r2SCAN+rVV10 predicts that a film of Na3AgO2(110) (Ibam) on LaOCl(001) (P4/nmm) has a W_sep of 0.41 J m-2, a shortest film–substrate distance of 2.34 angstrom and an interface dipole (ID) of -1.73 eV.
r2SCAN with HSE06 band edges predicts that YIn on Si(001) (remark: this method failed its lab check) has a Schottky barrier Φn of 0.05 eV and a Schottky barrier Φp of 1.07 eV.
r2SCAN+rVV10 gives a film of LuMg(110) (Pm-3m) on Si3Ge(112) (P-4m2) [diamond structure (110)] a shortest film–substrate distance of 2.72 angstrom and an interface dipole (ID) of -1.02 eV.
r2SCAN+rVV10 predicts that Li(110) bonded to Ta2C(01−11) has a W_sep of 2.13 J m-2, a min(W_sep, 2γ_metal) of 1.10 J m-2, a wetting angle θ of 0 deg and an interfacial spacing d of 2.15 angstrom.
r2SCAN+rVV10 gives Cmcm SrSn(010) on C2/m AlWO4(20-1) a shortest film–substrate distance of 2.30 angstrom and an interface dipole (ID) of -2.81 eV.
a dielectric-dependent hybrid + SOC gives the Ba0.5Sr0.5ZrO3/Ba0.5Sr0.5HfO3 interface on BaSnO3(001) a VBO (Ba0.5Sr0.5ZrO3 − Ba0.5Sr0.5HfO3) of 0.027 eV, a calculated band gap of Ba0.5Sr0.5ZrO3 of 5.492 eV and a calculated band gap of Ba0.5Sr0.5HfO3 of 6.001 eV.
r2SCAN+rVV10 gives a film of Pt2Si(100) (I4/mmm) on SnF4(001) (I4/mmm) a shortest film–substrate distance of 2.56 angstrom and an interface dipole (ID) of -1.71 eV.
r2SCAN+rVV10 with HSE06 band edges predicts that Zr(0001) bonded to YF3(001) has a Schottky barrier Φn of 3.16 eV.
r2SCAN+rVV10 predicts that the RhTe2/1L phosphorene junction has an unrelaxed work of adhesion of 0.335 J m-2, a height of the monolayer above the substrate surface of 3.406 angstrom, a WF of the contact of 5.159 eV and an E_vac(with sheet) − E_vac(without sheet) of -0.103 eV.
HSE06 + SOC gives the Si/Si0.375Ge0.59375Sn0.03125 interface on Si0.875Ge0.125(001) a CBO (Si0.375Ge0.59375Sn0.03125 − Si) of 0.283 eV, a VBO (Si − Si0.375Ge0.59375Sn0.03125) of -0.683 eV, a calculated band gap of Si of 1.047 eV and a calculated band gap of Si0.375Ge0.59375Sn0.03125 of 0.647 eV.
HSE06 gives Bi in place of Ge at the interface of GaAs on Ge(001) (1.55×10¹⁴ per cm²) an E_seg (from bulk Ge) of -0.06 eV.
r2SCAN gives an amorphous GaO1.09N0.27 gate dielectric on InP (remark: a learned potential made the glass; this method failed its lab check) a ρ (insulator) of 5.069 g/cc and an insulator ε∞ of 3.848.
a dielectric-dependent hybrid + SOC predicts that LaIn0.75Lu0.25O3/LaSc0.25In0.75O3 on LaSc0.25In0.75O3(001) (remark: this method failed a lab check: barrier for electrons) has a CBO (LaSc0.25In0.75O3 − LaIn0.75Lu0.25O3) of 0.097 eV.
r2SCAN+rVV10 predicts that an In2Se3-oct/CdI2 heterobilayer has an interfacial binding energy (Eb) of 10.67 meV/Å^2, a vdW gap width of 3.665 angstrom and an interfacial dipole shift of 0.099 eV.
r2SCAN predicts that YH2 on Ge(100) has an interface energy of 0.35 J m-2.
r2SCAN+rVV10 predicts that a film of HfTe3(001) (P2_1/m) on CdTe(110) (F-43m) has a shortest film–substrate distance of 3.68 angstrom and an interface dipole (ID) of 0.00 eV.